{"formula": "amorphous indium zinc oxide with an atomic In:Zn ratio of 1:5", "case": "Zn atom (bonded to 4 O; 3.58 Å from the defect) at an O vacancy holding one H (charge -1; as H on metal; the missing O was bonded to 2 In and 1 Zn; nearest metals In at 1.7 Å, Zn at 1.8 Å, In at 2.6 Å, Zn at 2.8 Å and In at 3.0 Å)", "xc": "HSE06 on r²SCAN geometries", "remark": "such values missed their lab check; a learned potential made the glass; it may ionize in a larger cell; metals trap two of the electrons, and in HSE06 such forms are almost never as stable as charge +1", "quadrupole coupling C_Q of ⁶⁷Zn [MHz]": 9.2}